## Pb7Se6Te(001) surface [C2/m], film thickness 9.6 Å
MVS results
IP: 4.7 eV

## TiCo6Al5 [Cmmm], (010) surface, 18.1 Å film
BLYP results
vacuum work function: 4.5 eV

## ScIrAl2 [Cmcm], (001) surface, 14.0 Å film
DFT (r2SCAN) results
near-Fermi-level density of states (DOS, window half-width ≈ 0.2 eV): 0.510 states/eV per atom

## UPdSn(10-10) surface [P6_3/mmc], film thickness 12.8 Å
PBEsol+D3(BJ) results
remark: doubtful: it includes the strain energy of another functional's geometry
E_surf: 2.2 J m⁻²

## Mn2Zn5Ga [Pbam], Hg dopant on a Ga site (Hg_Ga), site fraction 1/4
DFT (LDA) results
near-Fermi-level density of states (DOS, window half-width ≈ 0.4 eV): 0.471 states/eV per atom
spin polarisation near the Fermi level: -21.04 %
total magnetic moment per cell: 21.49 Bohr magnetons
largest on-site spin moment: 3.073 Bohr magnetons

## TaH2, (111) film, about 10 Å thick
HSE12 results
vacuum work function: 4.0 eV

## Sr3Ca3HfO8 [C2/m]
DFT (LDA) results
remark: doubtful: it includes the strain energy of another functional's geometry
formation energy from the elements: -3.4 eV per atom

## HfZr3Sb2As2 [P3m1], neutral Zr monovacancy (V_Zr) (site 2 of 3), 32-site supercell, all Δμ = 0 relative to the elemental phases
r2SCAN+SOC results
remark: doubtful: it includes the strain energy of another functional's geometry
energy of formation: 3.0 eV

## Yb4Rh7Sb6 [Im-3m]
HSEsol results
near-Fermi-level density of states (DOS, window half-width ≈ 0.4 eV): 0.486 states/eV per atom

## PtSe2Br2 [C2/m]
evGW0@r2SCAN results
calculated band-gap energy: 1.7 eV

## Sr3V2O5H2 [Immm]
DFT (LDA) results
remark: not the ground state
near-Fermi-level density of states (DOS, window half-width ≈ 0.4 eV): 0.416 states/eV per atom
spin polarisation near the Fermi level: 54.02 %
largest on-site spin moment: 1.493 Bohr magnetons

## CaAlSi(100) surface [I4_1md], film thickness 6.3 Å
DFT (r2SCAN) results
E_surf: 1.0 J m⁻²

## Al2NP [Cm]
MACE-MPA-0+D3(BJ) (machine-learned potential) results
elastic Debye temperature θD: 612.0 K

## Co3PtNi2 [I41/amd], (001) surface, 15.8 Å film
SOGGA results
magnetic moment: 1.2 μB/atom

## Ta2MoCo(110) surface [P4/mmm], film thickness 4.5 Å
DFT (PBEsol) results
E_surf: 2.6 J m⁻²

## USiS(100) surface [P4/nmm], film thickness 9.3 Å
DFT (r2SCAN) results
magnetic moment: 0.7 μB/atom

## CaMg2CdTe3Se [Immm]
hybrid DFT (HSE06) results
remark: doubtful: the cell and its end members may not have kept one structure
mixing energy relative to CaMg2CdSe4 and CaMg2CdTe4 in the I4/mmm structure: 9.726 meV/atom

## TiIr3(0001) surface [P6_3/mmc], film thickness 8.8 Å
HISS results
remark: doubtful: it includes the strain energy of another functional's geometry
E_surf: 2.9 J m⁻²

## SrMg3La2(110) surface [P4/mmm], film thickness 5.6 Å
DFT (PBEsol) results
remark: doubtful
near-Fermi-level density of states (DOS, window half-width ≈ 0.2 eV): 0.826 states/eV per atom

## K3AuSe2 [R-3c], neutral Se-on-Au antisite defect (Se_Au), periodic cell with 24 atoms
r2SCAN+D3(BJ) results
total magnetic moment per cell: 1 Bohr magnetons
largest on-site spin moment: 0.258 Bohr magnetons

## V4C2Si [Cmcm], neutral Si monovacancy (v_Si), 42-site supercell, all Δμ = 0 relative to the elemental phases
DFT (r2SCAN) results
energy of formation: 2.0 eV

## β-GaSe, Be dopant on a Ga site (Be_Ga), site fraction 1/16
HSE06+D3(BJ) results
remark: doubtful: it includes the strain energy of another functional's geometry
ΔE_sub: 1.0 eV

## InAlAsSb(110) surface [Pmn2_1], film thickness 15.0 Å
SCAN results
IP: 5.1 eV

## LaNi4Zn2 [I4/mmm], neutral La-on-Zn antisite defect (La_Zn), 28-site supercell, all Δμ = 0 relative to the elemental phases
BEEF-vdW results
remark: doubtful: it includes the strain energy of another functional's geometry
energy of formation: 2.2 eV

## chalcopyrite CuAlSe2, Ru dopant on an Al site (Ru_Al), site fraction 1/10
MACE-MPA-0 (machine-learned potential) results
ΔE_sub: 3.2 eV

## CdInPSe, (11-20) film, about 8 Å thick (on the ordered crystal's own axes), with Sb for the outermost P
HISS results
IP: 5.8 eV

## Nb2GaC MAX phase, Li dopant on a Ga site (Li_Ga), site fraction 1/8
DFT (r2SCAN) results
near-Fermi-level density of states (DOS, window half-width ≈ 0.4 eV): 0.394 states/eV per atom

## ScRh3Si7 [R-3c], Pb dopant on a Si site (Pb_Si) (9-fold site), site fraction 1/28
DFT (PBEsol) results
near-Fermi-level density of states (DOS, window half-width ≈ 0.4 eV): 0.218 states/eV per atom

## BaAuAl2Ge [I4mm], Sb substituting for Ge, 1 in 5
PET-OMat-S (machine-learned potential) results
ΔE_sub: -0.1 eV

## TiNbMoAl [P4mm]
r2SCAN+D3(BJ)-ATM+SOC results
near-Fermi-level density of states (DOS, window half-width ≈ 0.2 eV): 0.464 states/eV per atom
average Fermi velocity: 2.974 10⁵ m/s

## ScPdCuSn [F-43m]
DFT (r2SCAN) results
length of lattice vector a: 6.465 Å

## Mn2Pd3Ag4Au2 [C2/m]
WC results
near-Fermi-level density of states (DOS, window half-width ≈ 0.4 eV): 0.374 states/eV per atom
spin polarisation near the Fermi level: -25.76 %
largest on-site spin moment: 4.137 Bohr magnetons